## a regular Si-Si bond with added H and F near the interface of SiO2 on Si0.75Ge0.25(001) strained to Si, 1.6 Å into the Si0.75Ge0.25 from interface 1
r2SCAN results
remark: one site in one model; its depth differs with its charge; not checked against measurements
passivation reaction energy (negative if exothermic) exchanging atoms with H2 molecules and F2 molecules (Fermi level at mid-gap of Si0.75Ge0.25): -3.90 eV
passivation reaction energy (negative if exothermic) from HF (Fermi level at mid-gap of Si0.75Ge0.25): -1.08 eV